DFT results

[LDA] rhombohedral Ca₄Ga₂Al(10-11) surface [R-3m], 8.7 Å thick (remark: doubtful: it includes the strain energy of another functional's geometry): surface energy = 0.91 J/m2
[r2SCAN] scheelite-type NaReO₄(101) surface, 9.8 Å thick: surface energy = 0.23 J/m2